First-principles data

CoPt (Pmma, No. 51), at 20 GPa by DFT-PBEsol -> lattice constant a 4.162 Å, unit cell dimension b 2.619 Å, lattice constant c 4.445 Å, D_calc 17.41 g/cm³, average nearest-neighbor distance ⟨dNN⟩ 2.523 Å, ⟨d⟩ from the Pt site to its 12 NNs 2.585 Å [observed: CoPt (P4/mmm) at ambient pressure: density = 15.5 g/cm³]
CuZnGaSe3 (Cm) by DFT-HSE06 -> calculated smallest direct gap 0.450 eV
Hg5S2Te4Zn (P3m1, No. 156) by DFT-PBEsol -> bulk elastic modulus 47 GPa
SSe7Sn3Zr (P3m1, No. 156) by rVV10 -> elastic stiffness c33 35.14 GPa, elastic stiffness c44 8.97 GPa, Poisson's ratio (Hill) 0.276
Mn3GeSn2 (P6/mmm), no spin by optB88-vdW (remark: doubtful: it includes the strain energy of another functional's geometry) -> total energy relative to the ferromagnetically initialized calculation 300.8 meV per Mn atom
Ag2Cu5 (I4/mmm), started as I4/mmm by DFT-PBEsol (remark: without LO-TO splitting) -> highest Γ-point phonon frequency 247 1/cm
Rh6SbTa (P4/mmm, No. 123), -2.4% uniaxial strain along [110] by DFT-r2SCAN -> mean ε_trans 0.647 %
Sc6CoNi (Pmmm) by DFT-PBEsol (remark: doubtful) -> magnetization M 0.08 μB per atom